GGA-PBEsol gives Ni$_{5}$Pt$_{3}$ (I$\bar{4}$m2) (at the lattice parameters of Pt$_{3}$Pd$_{5}$) a N(E) within ~0.2 eV of E$_{F}$ of 1.757 states/eV per atom, a degree of spin polarisation around E$_{F}$ of -79.26 % and a maximum spin magnetic moment on a single atom of 0.845 Bohr magnetons. PBEsol+SOC predicts that GaPu (I4/mmm) has a N(E) within ~0.2 eV of E$_{F}$ of 2.117 states/eV per atom, a maximum spin magnetic moment on a single atom of 4.812 Bohr magnetons and a largest orbital moment magnitude on any atom of 2.015 Bohr magnetons. mBEEF gives MnAgCuAl (F-43m) a N(E) within ~0.2 eV of E$_{F}$ of 0.343 states/eV per atom, an average Fermi velocity of 8.133 10⁵ m/s, a degree of spin polarisation around E$_{F}$ of -24.20 % and a maximum spin magnetic moment on a single atom of 3.955 Bohr magnetons. TPSS predicts that AuNi (R$\bar{3}$m) (at the lattice parameters of PdAu) has a N(E) within ~0.2 eV of E$_{F}$ of 1.217 states/eV per atom, an average Fermi velocity of 3.258 10⁵ m/s, a degree of spin polarisation around E$_{F}$ of -69.05 % and a maximum spin magnetic moment on a single atom of 0.616 Bohr magnetons.